In solute at the (20-21)[1-210] symmetrical tilt grain boundary in hcp Ru, solute on the Ru site 1.2 Å away from the interface plane, boundary area of 0.72 nm² per solute atom by r²SCAN (remark: this method missed its lab check) => solute segregation energy, referenced to a substitutional site in bulk Ru (negative values favour segregation) -0.20 eV